Computed values

Q: What does r²SCAN+rVV10 give for the band of the bend of CH bonded to two C and Hf (mixed with the C-C stretch of CH bonded to two C and Hf; the 2nd highest in wavenumber of 5 such; 3 modes per cell) at the reacting site after the step N-H* + Hf(MeCp)2Me(OMe) → N-Hf(MeCp)2(OMe)* + CH4 on NH$_2$/NH-terminated β-Si$_3$N$_4$(0001) (6.0 NH$_2$ nm⁻², 6.0 NH nm⁻²) (simulation cell of 1.5 nm²) (remark: not checked against measurements; the product may have lower forms)?
A: The infrared intensity (per cell, field normal to the surface) is 1.2 km/mol.

Q: What does LAK on r²SCAN geometries give for a Zn atom (bonded to 4 O; 3.83 Å from the defect) at interstitial H (charge -1; as H on metal; nearest metals Zn at 1.6 Å, Zn at 1.7 Å, Zn at 2.9 Å, Zn at 3.2 Å and Zn at 3.2 Å) in In-Zn-O in the amorphous phase (In:Zn at. ratio 1:5) (remark: such values missed their lab check; a learned potential made the glass; usually not the lowest form at this charge; includes a lasting rearrangement of the glass)?
A: The quadrupole coupling C_Q of ⁶⁷Zn is 20.2 MHz.

Q: What does HISS give for an O vacancy with added 2 H near the interface of SiO2 on relaxed Si0.5Ge0.5(001) (0.0 Å into the amorphous SiO2 from interface 1) (remark: one site in one model; not checked against measurements)?
A: The passivation reaction energy (negative if exothermic) exchanging atoms with H2 molecules (Fermi level at mid-gap of Si0.5Ge0.5) is -0.07 eV.

Q: What does PBEsol on r²SCAN+rVV10 geometries give for a substrate-free (01$\bar{1}$1) slab of 6 cation planes cut from hexagonal La$_2$O$_3$ (space group P-3m1) (indexed with a = 3.9 Å, b = 3.9 Å, c = 6.1 Å, (2×1) slab, each surface with 3 adsorbed NH$_3$ per 55 Å²) (remark: not checked against measurements; some molecules are loosely bound and turn easily; sensitive to the arrangement of H)?
A: The magnitude of the difference between its faces' vacuum levels is 0.00 eV.

Task: estimate the r2SCAN result for manganese at the coincidence-lattice interface of rhodium (111) with the nitrogen-terminated (111) face of TiN (one solute atom per 1.00 nm², with TiN strained -0.4% and -0.4% to fit a 16:13 surface-cell match at 13.9° rotation) (remark: not checked against measurements; an idealized interface, with no sites tried inside the TiN; the host has moments that may be an artifact).
Answer: free-surface segregation energy from a substitutional site in bulk Rh (negative if bound) (solute on the Rh fracture surface) -0.28 eV

Task: estimate the HSE06 result for the O$_{\mathrm{i}}$–N$_{\mathrm{Ge}}$ pair in diamond-cubic Ge (at the measured lattice, charge 0, spin 1/2, about C1 symmetry, nucleus: O with 2 Ge at 1.77 to 1.80 Å, part of the defect, 3.48 Å from the atom with the most spin).
Answer: quadrupole coupling eQVzz/h of ¹⁷O -6.84 MHz, field-gradient asymmetry η 0.64, net spin on the atom (in its Voronoi cell) 0.008 electrons and net p spin on the atom (in its PAW sphere) 0.003 electrons

Task: estimate the rev-vdW-DF2 result for an ordered monolayer of the amine C10H6F17N (R-NH2 → RNH2*, R = 1H,1H,2H,2H-perfluorodecyl) on (111) face of bare silver (2.78 molecules/nm², 1 per cell) (remark: this kind of calculation missed its lab check).
Answer: monolayer thickness (from the uncoated surface's top atom to the molecules', not counting H) 11.5 Å

Task: estimate the r²SCAN on HSE06 geometries result for Si on Al's site next to Zn on Al's site in α-Al2O3 [R-3c] (charge -1, spin 1/2, about C1 symmetry, nucleus: O with 3 Al at 1.80 to 1.91 Å, 2.3 Å from the atom with the most spin) (remark: this charge is never the stable one).
Answer: quadrupole coupling eQVzz/h of ¹⁷O 2.27 MHz and net spin on the atom (in its Voronoi cell) 0.084 electrons